According to LAK, CaBO3 (P1) has a calculated minimum direct band gap of 5.046 eV.